Simulation summary

the Se dopant occupying void site 1, surrounded by 4 Ti, 2 Ge and 1 Si atoms, in the film of amorphous-Ti0.62(Si,Ge)0.38-on-Si0.5Ge0.5 contact sample 4 was studied in HSE06+SOC, where its segregation energy from the bulk equals -1.96 eV and its shift of the electron barrier equals 0.061 eV.

Cs migration along O-Al-O (Al substituting for Si⁴⁺) in amorphous SiO2 (model A, around site 79, Si-O-Si angles 137° and 138°) was studied in r2SCAN (VASP, relaxed, repeats: 2x1x1), where its formation energy relative to the atom in crystalline Si equals -11.56 eV.

Within ωB97M-V (PySCF), CH2CHF leaving F3Si-CH2CHF2 is found to have a barrier of 1.260 eV and a reaction energy of -0.406 eV.

Within r2SCAN (our DFT code, on a learned potential's structure, mesh ang: 45), the Ru (11-23) grain boundary (structure 2) with vacancies at both the loose and tight sites is found to have a segregation energy per defect of -1.62 eV and a boundary energy of 3.564 J/m².